ScAu₅ (10-10) (P-62m), 17.3-Å-thick slab / GGA-PBEsol / surface energy σ 1.2 J/m2
CaMg₃ (10-11) (P6₃/mmc), 7.9-Å-thick slab / r²SCAN / surface energy σ 0.7 J/m2
SrBiBS4 (C2/m), (110) surface, 11.2 Å film / HSE (remark: doubtful: it includes the strain energy of another functional's geometry) / surface energy σ 0.3 J/m2
TaMo₃Ge₄Si₄ (Pm), Ga substitutional on Si (next to 3 Ge, 3 Mo, 2 Si and 1 Ta), Ga doping level: 12.5% / r²SCAN / density of electronic states g(E) within roughly 0.4 eV on either side of the Fermi level 0.290 states/eV per atom
AgSeO₃ (P2₁/m), ultrathin sheet, 1L / LDA / density of electronic states g(E) within roughly 0.2 eV on either side of the Fermi level 0.627 states/eV per atom
La₆Sn₂NO (Fm-3m), As substitutional on N, sublattice concentration 1/4 / r2SCAN+SOC (remark: doubtful) / substitution energy E_sub 2.3 eV
Ca₃Mg₂Ag (P4/mmm), Zn substitutional on Mg, sublattice concentration 1/8 / r²SCAN / unit cell dimension a 3.771 Å / c lattice constant 12.00 Å / average of the 14 shortest interatomic distances from the doping site 3.543 Å / relative change in mean atomic volume -2.240 %
Cu₃ScAl₂SiSe₈ (P-4) / HSE (remark: doubtful: it includes the strain energy of another functional's geometry) / alloy formation enthalpy from the P-4 parent compounds Cu₃Sc₃SiSe₈ and Cu₃Al₃SiSe₈ 6.173 meV atom⁻¹
CsReCl6 (R-3), (11-20) surface, 14.0 Å film / GGA-PBEsol / surface energy σ 0.0 J/m2
Zr₂Pd₂Cu₂GaAl (P-4m2), neutral Pd on the Cu site, 32-atom host supercell, chemical potentials taken from the elemental phases / r2SCAN+D3(BJ) / formation enthalpy -0.7 eV
Ba4Sr4Ca5 (I4/m), (101) surface, 11.0 Å film / SOGGA (remark: doubtful: it includes the strain energy of another functional's geometry) / surface energy σ 0.5 J/m2
BaVRuO₆ (11-20) (P312), 10.2-Å-thick slab / r2SCAN+D3(BJ)-ATM (remark: not the ground state) / net magnetic moment μ 0.1 μ_B/atom
SrTlSCl (R3m), Se substitutional on S, sublattice concentration 1/7 / r2SCAN+rVV10 / unit cell dimension a 4.265 Å / c lattice constant 23.26 Å / average of the 6 shortest interatomic distances from the doping site 3.069 Å / relative change in mean atomic volume 0.863 %
AuAgSb (110) (F-43m), 9.1-Å-thick slab / MGGAC (remark: doubtful) / density of electronic states g(E) within roughly 0.2 eV on either side of the Fermi level 0.381 states/eV per atom
CrCo5 (C2/m), (100) surface, 7.3 Å film / r²SCAN (remark: doubtful) / vacuum work function 4.4 eV
Ti5Ta (P-62m), V substituting for Ta, 1 in 6 / r2SCAN+SOC (remark: doubtful: it includes the strain energy of another functional's geometry) / substitution energy E_sub 0.2 eV
In3Al2PAs4 (Imm2) / SevenNet-0 (machine-learned potential) / heat of formation -0.3 eV/atom
La₂O (P4/mmm), N substitutional on O, sublattice concentration 1/8 / HSE / substitution energy E_sub 2.9 eV
HgSe (Pmn21), (100) surface, 7.9 Å film / GGA-PBEsol (remark: doubtful: a label or description may not fit the structure that was computed) / E_vac − E_CBM 4.6 eV
PtCo3Al4 (P4/mmm) / GGA-PBEsol / density of electronic states g(E) within roughly 0.4 eV on either side of the Fermi level 0.421 states/eV per atom
Cd₂SnSiO₆ (R3), neutral Cd on the Sn site, 40-atom host supercell, chemical potentials taken from the elemental phases / SevenNet-0 (machine-learned potential) / formation enthalpy 4.4 eV
PtSTe (Pm), Bi substitutional on Te (site 1 of 4), sublattice concentration 1/8 / r2SCAN-L / density of electronic states g(E) within roughly 0.4 eV on either side of the Fermi level 0.261 states/eV per atom
AlB2N3, O substituting for N in a sheet, 16.7% O / WC (remark: doubtful) / E_vac − E_CBM 2.9 eV
TiCu₂ (010) (Cmcm), 9.0-Å-thick slab / GGA-PBEsol / surface energy σ 1.9 J/m2